Simulation summary

| formula | space group | case | theory | remark | result |
|---|---|---|---|---|---|
| amorphous InZnO_x (In/Zn = 2/1) | - | O atom (bonded to 3 In and 1 Zn; 3.18 Å from the defect) at two interstitial H from a split H2 (charge 0; as one H on metal and a hydroxyl; the metals nearest to either H are Zn at 1.6 Å, Zn at 2.4 Å, In at 2.5 Å, Zn at 2.6 Å and In at 2.7 Å) | r2SCAN | not checked against measurements; a learned potential made the glass; with the core hole its sign may differ | initial-state O 1s binding-energy shift (relative to its element's mean in the defect-free film) -0.06 eV; initial-state O 1s binding-energy shift (relative to the same atom without the defect) -0.06 eV |
| tungsten disulfide | - | recoiling S atom, 2H polytype, bonded to 3 W, 150-atom cell at 0 K, at r2SCAN+rVV10's lattice, kicked along [-0.18 -0.82 1 0.12], 50° from pointing at a bonded neighbour, on a line that passes 0.8 Å from the W atom 3.9 Å ahead, one trajectory after a recoil of 11.9 eV | r2SCAN molecular dynamics | - | distance of the struck atom from its site (at 42.22 fs) 1.94 Å; distance of the struck atom from its site (at 60.51 fs) 2.14 Å; distance of the struck atom from its site (at 92.26 fs) 2.16 Å; distance of the struck atom from its site (at 133.67 fs) 1.61 Å; distance of the struck atom from its site (at 199.03 fs) 2.16 Å; distance of the struck atom from its site (at 294.58 fs) 1.77 Å |
| amorphous InGaO_x (In/Ga = 1/5) | - | Ga atom (bonded to 5 O; 3.28 Å from the defect) at interstitial H (charge -1; as H on metal; nearest metals Ga at 1.5 Å, Ga at 2.3 Å, Ga at 2.9 Å, Ga at 3.3 Å and In at 3.4 Å) | HSE06 on r2SCAN geometries | such values missed their lab check; a learned potential made the glass; usually not the lowest form at this charge | quadrupole coupling C_Q of ⁷¹Ga -20.5 MHz |
| monoclinic hafnium oxide | P2₁/c | defect pair of a titanium-on-hafnium substitution and a zirconium-on-hafnium substitution (Ti_Hf–Zr_Hf), charge -2, spin 1, about C1 symmetry, nucleus: Ti with 7 O at 2.14 to 2.34 Å, part of the defect and with the most spin | PBEsol on HSE06 geometries | transition-metal guests' couplings missed their lab check; much of the isotropic part may be the PAW potential's error; the orbital term is left out, and may be large | isotropic ⁴⁷Ti hyperfine coupling a 27.8 MHz |